Computed values

When monoclinic SnSi3O8 (P2/m) is calculated with PBE, the effective mass of electrons is 0.44 m0. When orthorhombic perovskite ScYO3 (+3% biaxial strain in the (001) plane) is calculated with PBE, the effective mass of electrons is 1.31 m0.